formula	space group	case	functional	remark	E_sol(W), μ_W = E_bulk(W), μ_Si = E_bulk(Si) [eV]
Ti3SiC2	P63/mmc	W on Si's site	PBEsol on r²SCAN geometries	not checked against measurements	2.49